According to DFT-r2SCAN, an O atom (bonded to 2 In and 2 Zn; 2.51 Å from the defect) at interstitial H (charge -1; as a hydroxyl; nearest metals Ga at 2.4 Å, In at 2.4 Å, Zn at 2.5 Å, Zn at 2.7 Å and In at 3.1 Å) in amorphous In-Ga-Zn oxide (In:Ga:Zn = 2:2:1) (remark: not checked against measurements; a learned potential made the glass; metals trap two of the electrons, and in HSE06 such forms are almost never as stable as charge +1; includes a lasting rearrangement of the glass; without the cell's charged background, about 0.2 eV higher per unit of positive charge; with the core hole its sign may differ) has an O 1s binding energy shift without final-state effects, relative to the O average in the defect-free film of 0.07 eV and a change in the atom's initial-state O 1s binding energy on introducing the defect of -0.22 eV.
At the DFT-r2SCAN level, an O atom (bonded to 2 In and 1 Ga; 3.54 Å from the defect) at an O vacancy holding one H (charge +1; as H on metal; the missing O was bonded to 2 In and 1 Zn; nearest metals In at 2.0 Å, In at 2.2 Å, Zn at 2.6 Å, Ga at 3.4 Å and Ga at 3.6 Å) in amorphous InGaZnO4 (remark: not checked against measurements; a learned potential made the glass; includes a lasting rearrangement of the glass; without the cell's charged background, about 0.2 eV higher per unit of positive charge; with the core hole its sign may differ) shows an O 1s binding energy shift without final-state effects, relative to the O average in the defect-free film of -0.44 eV and a change in the atom's initial-state O 1s binding energy on introducing the defect of 0.20 eV.
At the DFT-r2SCAN level, an O atom (bonded to 4 Zn; 3.41 Å from the defect) at an O vacancy (charge 0; the missing O was bonded to 4 Zn; nearest metals Zn at 1.5 Å, Zn at 1.8 Å, Zn at 1.9 Å, Zn at 2.8 Å and Zn at 3.3 Å) in a-In–Ga–Zn–O with cation ratio In:Ga:Zn = 1:1:4 (remark: not checked against measurements; a learned potential made the glass; with the core hole its sign may differ) shows an O 1s binding energy shift without final-state effects, relative to the O average in the defect-free film of -0.06 eV and a change in the atom's initial-state O 1s binding energy on introducing the defect of 0.24 eV.
According to DFT-r2SCAN, an O atom (bonded to 3 In; 2.75 Å from the defect) at interstitial H (charge +1; as a hydroxyl; nearest metals Zn at 2.3 Å, In at 2.6 Å, In at 2.7 Å, In at 2.8 Å and In at 2.8 Å) in amorphous In-Zn oxide (In:Zn = 2:1) (remark: not checked against measurements; a learned potential made the glass; without the cell's charged background, about 0.2 eV higher per unit of positive charge; with the core hole its sign may differ) has an O 1s binding energy shift without final-state effects, relative to the O average in the defect-free film of -0.06 eV and a change in the atom's initial-state O 1s binding energy on introducing the defect of 0.15 eV.